## Ti4Mn3Ru (space group P4/mmm)
r²SCAN results
unscreened free-carrier plasma energy ħω_p: 4.24 eV
lowest principal unscreened plasma frequency: 2.91 eV
lowest bulk plasmon energy: 10.14 eV
α<sub>s</sub> (opaque sample): 43 %
VLT (10 nm film): 22 %
hyperbolic bandwidth: 0.00 eV

## AcPt<sub>2</sub>Si<sub>2</sub> (space group P4/nmm)
r²SCAN results
unscreened free-carrier plasma energy ħω_p: 4.58 eV
lowest principal unscreened plasma frequency: 2.16 eV
lowest bulk plasmon energy: 14.84 eV
quasi-static Q<sub>LSPR</sub> (−ε<sub>1</sub>/ε<sub>2</sub>) at 633 nm: 0.21
α<sub>s</sub> (opaque sample): 43 %
VLT (10 nm film): 40 %

## Ca<sub>2</sub>AuZn<sub>6</sub> (space group P-3m1)
r²SCAN results
unscreened free-carrier plasma energy ħω_p: 5.35 eV
lowest principal unscreened plasma frequency: 4.93 eV
lowest bulk plasmon energy: 11.37 eV
quasi-static Q<sub>LSPR</sub> (−ε<sub>1</sub>/ε<sub>2</sub>) at 633 nm: 1.3
α<sub>s</sub> (opaque sample): 23 %
VLT (10 nm film): 26 %

## La<sub>2</sub>Sb (space group I4/mmm)
r2SCAN+rVV10 results
unscreened free-carrier plasma energy ħω_p: 3.06 eV
lowest principal unscreened plasma frequency: 1.72 eV
lowest bulk plasmon energy: 11.73 eV
α<sub>s</sub> (opaque sample): 51 %
VLT (10 nm film): 36 %
hyperbolic bandwidth: 0.00 eV

## LaY2C6 (space group C2/m)
r²SCAN results
unscreened free-carrier plasma energy ħω_p: 6.10 eV
lowest principal unscreened plasma frequency: 5.52 eV
lowest bulk plasmon energy: 3.22 eV
width of the transparency window above the plasmon: 0.55 eV
quasi-static Q<sub>LSPR</sub> (−ε<sub>1</sub>/ε<sub>2</sub>) at 633 nm: 6.1
α<sub>s</sub> (opaque sample): 20 %

## La<sub>5</sub>RhSe<sub>4</sub> (space group I4/mmm)
r2SCAN+rVV10 results
unscreened free-carrier plasma energy ħω_p: 3.02 eV
lowest principal unscreened plasma frequency: 2.03 eV
lowest bulk plasmon energy: 11.35 eV
α<sub>s</sub> (opaque sample): 56 %
VLT (10 nm film): 64 %
hyperbolic bandwidth: 0.00 eV

## Ba<sub>3</sub>Ir<sub>2</sub>Ga<sub>4</sub> (space group C2/m)
r²SCAN results
unscreened free-carrier plasma energy ħω_p: 2.70 eV
lowest principal unscreened plasma frequency: 2.03 eV
lowest bulk plasmon energy: 11.23 eV
α<sub>s</sub> (opaque sample): 48 %
VLT (10 nm film): 34 %
hyperbolic bandwidth: 0.00 eV

## LaScAg2 (space group P4/mmm)
r²SCAN results
unscreened free-carrier plasma energy ħω_p: 4.50 eV
lowest principal unscreened plasma frequency: 3.62 eV
lowest bulk plasmon energy: 11.00 eV
quasi-static Q<sub>LSPR</sub> (−ε<sub>1</sub>/ε<sub>2</sub>) at 633 nm: 0.33
α<sub>s</sub> (opaque sample): 39 %
VLT (10 nm film): 35 %

## Y2NiPtAl4 (space group Amm2)
r²SCAN results
unscreened free-carrier plasma energy ħω_p: 3.90 eV
lowest principal unscreened plasma frequency: 2.87 eV
lowest bulk plasmon energy: 15.32 eV
quasi-static Q<sub>LSPR</sub> (−ε<sub>1</sub>/ε<sub>2</sub>) at 633 nm: 0.07
α<sub>s</sub> (opaque sample): 45 %
VLT (10 nm film): 24 %

## Ca<sub>2</sub>AgGe (space group Fm-3m)
r²SCAN results
unscreened free-carrier plasma energy ħω_p: 4.17 eV
lowest bulk plasmon energy: 11.77 eV
interband absorption onset energy: 0.45 eV
quasi-static Q<sub>LSPR</sub> (−ε<sub>1</sub>/ε<sub>2</sub>) at 633 nm: 0.03
α<sub>s</sub> (opaque sample): 46 %
VLT (10 nm film): 27 %

## Pd<sub>7</sub>AuP<sub>2</sub> (space group I4/mmm)
r²SCAN results
unscreened free-carrier plasma energy ħω_p: 4.50 eV
lowest principal unscreened plasma frequency: 4.34 eV
quasi-static Q<sub>LSPR</sub> (−ε<sub>1</sub>/ε<sub>2</sub>) at 633 nm: 0.29
α<sub>s</sub> (opaque sample): 39 %
VLT (10 nm film): 32 %
hyperbolic bandwidth: 0.00 eV

## Sn<sub>2</sub>PSe (space group R-3m)
r²SCAN results
unscreened free-carrier plasma energy ħω_p: 5.94 eV
lowest principal unscreened plasma frequency: 5.61 eV
lowest bulk plasmon energy: 1.14 eV
width of the transparency window above the plasmon: 0.08 eV
α<sub>s</sub> (opaque sample): 37 %
VLT (10 nm film): 8 %

## RhPt<sub>2</sub>Ag (space group P4/mmm)
r²SCAN results
unscreened free-carrier plasma energy ħω_p: 6.27 eV
lowest principal unscreened plasma frequency: 5.19 eV
quasi-static Q<sub>LSPR</sub> (−ε<sub>1</sub>/ε<sub>2</sub>) at 633 nm: 0.68
α<sub>s</sub> (opaque sample): 27 %
VLT (10 nm film): 18 %
hyperbolic bandwidth: 0.00 eV

## CaCu<sub>10</sub>In (space group Pmmm)
r²SCAN results
unscreened free-carrier plasma energy ħω_p: 5.86 eV
lowest principal unscreened plasma frequency: 5.46 eV
lowest bulk plasmon energy: 9.89 eV
quasi-static Q<sub>LSPR</sub> (−ε<sub>1</sub>/ε<sub>2</sub>) at 633 nm: 1.1
α<sub>s</sub> (opaque sample): 25 %
VLT (10 nm film): 33 %

## Hf<sub>12</sub>Al<sub>3</sub>Sn (space group P4/mmm)
r²SCAN results
unscreened free-carrier plasma energy ħω_p: 2.96 eV
lowest principal unscreened plasma frequency: 2.64 eV
lowest bulk plasmon energy: 16.87 eV
quasi-static Q<sub>LSPR</sub> (−ε<sub>1</sub>/ε<sub>2</sub>) at 633 nm: 0.01
α<sub>s</sub> (opaque sample): 39 %
VLT (10 nm film): 19 %

## Rh<sub>3</sub>GeBi<sub>2</sub> (space group Cmc2<sub>1</sub>)
r²SCAN results
unscreened free-carrier plasma energy ħω_p: 2.79 eV
lowest principal unscreened plasma frequency: 2.47 eV
lowest bulk plasmon energy: 18.04 eV
quasi-static Q<sub>LSPR</sub> (−ε<sub>1</sub>/ε<sub>2</sub>) at 633 nm: 0.05
α<sub>s</sub> (opaque sample): 43 %
VLT (10 nm film): 24 %